At the PBE level, the (11-20) face of rhombohedral GaAlSb2 in R3m (d_slab = 4.4 Å) shows a calculated direct band gap of 1.366 eV.